Calculated properties

Calculations on an O atom (bonded to 1 In, 1 Ga and 2 Zn; 3.95 Å from the defect) at an O vacancy (charge +2; the missing O was bonded to 2 In, 1 Ga and 1 Zn; nearest metals Zn at 2.0 Å, In at 2.4 Å, Ga at 2.6 Å, In at 2.8 Å and Zn at 3.2 Å) in amorphous InGaZnO4 generated with a cooling rate of 3 K/ps with HSE06 on r²SCAN geometries (remark: such values missed their lab check; a learned potential made the glass) yield a ¹⁷O QCC (C_Q) of -2.87 MHz.